[DFT (r2SCAN)] Au4AgSn, (010) film, about 13 Å thick (on the ordered crystal's own axes), with Co for the outermost Au: net spin moment = 0.40 Bohr magnetons per atom
[hybrid DFT (HSE06)] Au4MnY [P4/mmm], (110) face, 5.0 Å film: net spin moment = 0.80 Bohr magnetons per atom
[MGGAC] Cd2Pr, thin film exposing the (10-10) face, about 9 Å thick, with Pb for the outermost Cd: net spin moment = 0.91 Bohr magnetons per atom
[HISS] Co3Fe2PdPt [Cm]: net spin moment = 1.92 Bohr magnetons per atom
[DFT (r2SCAN)] B20 MnSi, (001) face, 8.9 Å film: net spin moment = 1.05 Bohr magnetons per atom
[hybrid DFT (HSE06)] Fe4Ge, (110) film, about 9 Å thick, with Os for the outermost Fe: net spin moment = 1.77 Bohr magnetons per atom
[hybrid DFT (HSE06)] Co5FeMn [P2/m]: net spin moment = 2.20 Bohr magnetons per atom
[DFT (r2SCAN)] Fe2O3, (100) film, about 10 Å thick, with Al for the outermost Fe: net spin moment = 1.33 Bohr magnetons per atom
[DFT (LDA)] VSn2Se6 [C2/m]: net spin moment = 0.11 Bohr magnetons per atom
[PBEsol+SOC] hcp Co: net spin moment = 1.54 Bohr magnetons per atom; vs expt.: saturation moment per atom = 1.72 μB (extrapolated to 0 K)
[rMS-RPBEl] CoNi2Pd [I-4m2], (100) face, 5.4 Å film: net spin moment = 0.98 Bohr magnetons per atom
[DFT (PBEsol)] Ni2PdRh2 [Immm]: net spin moment = 0.21 Bohr magnetons per atom
[DFT (r2SCAN)] BaFeN3 [C2/m], (010) face, 6.6 Å film (remark: doubtful): net spin moment = 0.19 Bohr magnetons per atom
[HISS] YFe4Sn6, (001) film, about 9 Å thick (on the ordered crystal's own axes), with Ge for the outermost Sn: net spin moment = 0.95 Bohr magnetons per atom
[PBEsol+SOC] Ni3Sr2 [P-3m1], (10-10) face, 3.5 Å film: net spin moment = 0.27 Bohr magnetons per atom
[DFT (PBEsol)] FeMn2NiPd7Pt [Cm]: net spin moment = 1.15 Bohr magnetons per atom